DFT results

crystal, symmetry, theory, remark, formation energy per atom [eV/atom]
Ga5As3Sb2, R3m, HSE06 hybrid DFT, doubtful: it includes the strain energy of another functional's geometry, -0.34